Simulation summary

rev-vdW-DF2 predicts that an ordered monolayer of the thiol C2H6S (R-SH → RS* + ½ H2, R = ethyl) on Cu(100) (clean surface) (packing density 4.51 molecules/nm², 2 per supercell) (remark: this kind of calculation missed its lab check; without the metal adatoms that real thiolates bind; such changes were mostly too negative) has a change in work function on coating of -1.32 eV.